DFT results

| Crystal | Symmetry | System | Functional | Remark | Energy of formation [eV] |
|---|---|---|---|---|---|
| hexagonal Ni3AgIn2 | P-6m2 | neutral Ag(Ni) defect, 36-atom cell, from the pure elements | PBEsol | - | 0.46 |
| orthorhombic SrSn2Te3 | Pmc21 | neutral Ar(i) defect, 24-atom cell, from the pure elements | HSE06 | doubtful: it includes the strain energy of another functional's geometry | 2.16 |